Within AM05, RuNi3Cu2Al4 (#156) is found to have a formation enthalpy of -0.28 eV/atom.
ZrTaGe2 (P4/mmm) was studied in r2SCAN meta-GGA, where its formation enthalpy equals -0.38 eV/atom.
Within PBE+D3, Ga3P2Sb (#156) is found to have a formation enthalpy of -0.28 eV/atom.
In the lab, NaNbO3 (rhombic, Pbcm) shows a formation enthalpy of -1325 kJ/mol (298 K). Within DFT (PBE), NaNbO3 (#38) (remark: doubtful: it includes the strain energy of another functional's geometry) is found to have a formation enthalpy of -2.56 eV/atom.